First-principles data

Compound, Symmetry, Functional, Remark, Result
Co3FePd2, No. 10, PBEsol, -, calculated density 10.15 g cm⁻³; mean nearest-neighbour (NN) spacing 2.471 Å; unit-cell edge length a 4.425 Å; lattice constant b 2.621 Å; lattice parameter c 6.297 Å; interaxial angle β in the conventional cell 93.53 deg
AlPb3, No. 221, r2SCAN+rVV10, doubtful, mean density of states in a window of roughly ±0.4 eV centred on EF 0.549 states/eV per atom
KPo2Sc, No. 194, SCAN+rVV10, -, volume 34.4 Å³ per atom
ordered Mg0.4Zn0.6Se0.8Te0.2, No. 44, LDA, -, calculated Eg^dir 1.249 eV